- ordered InAs<sub>0.5</sub>Sb<sub>0.5</sub> in R3m, rhombohedral: GGA-PBEsol density 5.635 g/cm³, mean distance to the nearest neighbour 2.699 Å, lattice constant a 4.461 Å, lattice constant c 43.73 Å, mean distance from the In site to its 4 nearest neighbours 2.734 Å
- CSiO<sub>4</sub> in I-4, tetragonal: GGA-PBE density 2.659 g/cm³, mean distance to the nearest neighbour 1.436 Å, lattice constant a 4.435 Å, lattice constant c 6.609 Å, mean distance from the C site to its 4 nearest neighbours 1.395 Å